DFT results

| compound | case | theory | remark | ML thickness (top atom of uncoated substrate to top atom of film, leaving out H) [Å] |
|---|---|---|---|---|
| bare Cu(111) | ordered monolayer of the amine C6H7N (R-NH2 → RNH2*, R = phenyl), 4.55 molecules per nm², 2 per cell | rev-vdW-DF2 | this kind of calculation missed its lab check; not every molecule is bonded to the surface | 6.1 |